Computed values

compound, system, theory, remark, quadrupole coupling eQVzz/h of ⁹⁵Mo [MHz]
cubic indium(III) oxide, "aluminum atom occupying an indium lattice site complexed with a molybdenum atom occupying an indium lattice site (Al_{In}–Mo_{In}), charge +1, spin 1, on the In site with 6 O at a mean 2.18 Å and the In site with 6 O at a mean 2.19 Å, about C1 symmetry, nucleus: Mo with 6 O at 2.01 to 2.17 Å, part of the defect and with the most spin", DD-PBE0 on HSE06 geometries, not checked against measurements, 7.67